Task: estimate the LAK on r2SCAN geometries result for a Ga atom (bonded to 4 O; 3.45 Å from the defect) at an O vacancy holding one H (charge -1; as H on metal; the missing O was bonded to 2 In and 2 Ga; nearest metals Ga at 2.3 Å, In at 2.3 Å, Ga at 2.5 Å, In at 2.7 Å and Ga at 2.8 Å) in amorphous In-Ga-O with In:Ga = 1:1 (remark: such values missed their lab check; a learned potential made the glass; it may ionize in a larger cell; metals trap two of the electrons, and in HSE06 such forms are almost never as stable as charge +1).
Answer: C_Q(⁷¹Ga) 19.6 MHz